Crystal & Symmetry & Case & Method & Remark & Result \\
\hline
O3-type Na$_{3}$BiNi$_{2}$O$_{6}$ & - & ion: O, by: vacancy, directions: 1 & r²SCAN+U (on a learned potential's structures, which DFT didn't relax again where its forces were small, with any size correction from that potential's own relaxations) & here with no correction for the supercell's size & O vacancy migration barrier along the lowest-energy path 1.61 eV \\
SrLaAl$_{3}$O$_{7}$ & Cmm2, #35 & - & r2SCAN & - & mass density 4.27 g/cm³; formation energy ΔE$_{cp}$ relative to the most competing phases 2 meV/atom; cohesive energy per atom 6.48 eV/atom \\
YSc$_{2}$Mg$_{2}$ & Cmcm, #63 & - & r2SCAN & - & mean atomic volume 25 Å³ per atom \\
Y$_{5}$ZrNbO$_{12}$ & P1, #1 & - & r2SCAN & - & incompressibility 161 GPa \\